r2SCAN meta-GGA predicts that hexagonal pentatitanium trisilicide (No. 193) (Mn5Si3-type structure, in tension along [10-10], other stresses relaxed) (remark: past the first instability in r2SCAN) has a Ti-Si bond length (most elongated bond of this type) under a tensile strain of 20% of 3.122 Å, a Ti-Si bond length (most elongated bond of this type) under a tensile strain of 22.5% of 3.209 Å, a Ti-Si bond length (most elongated bond of this type) under a tensile strain of 25% of 3.300 Å, a Ti-Si bond length (most elongated bond of this type) under a tensile strain of 27.5% of 3.397 Å and a Ti-Si bond length (most elongated bond of this type) under a tensile strain of 30% of 3.663 Å.